Calculated properties

The reaction S-H* + MoO2Cl2 → S-MoO2Cl* + HCl (first ligand exchange) on zinc-blende ZnS(110), with one H2S for each top Zn, a third of them split into SH and H (surface supercell of 1.22 nm²) was studied in r2SCAN+rVV10 (remark: the reference surface relaxed to a lower form), where its product-state bond length of the newly formed Mo–S bond equals 2.24 angstrom.